Computed values

formula & space group & case & theory & remark & result \\
\hline
rhombohedral Mg3Zn2STe4 & R3m, #160 & - & hybrid DFT (HSE06) & - & calculated smallest valence-to-conduction band gap at the same k-point 1.667 eV; direction-averaged hole mass mh (harmonic mean) 0.381 m0 \\
triclinic C8H9NOSe & P-1, #2 & at 1.5 GPa & r2SCAN+D3(BJ) & doubtful & electron effective mass 3.39 m0 \\
orthorhombic ordered Mg1.5Zn0.5Au & Cmmm, #65 & - & DFT (r2SCAN) & doubtful: the k-mesh, or the interpolation on it, may be too coarse & electronic DOS in a window of about ±0.2 eV centered on the Fermi energy 0.252 states/eV per atom \\
ZrMoSi & Pnma & -2% biaxial strain in the (100) plane & GAM & - & electronic DOS in a window of about ±0.4 eV centered on the Fermi energy 0.460 states/eV per atom; strain energy per atom 18.09 meV atom⁻¹; mean in-plane stress (negative in compression) -8.497 GPa \\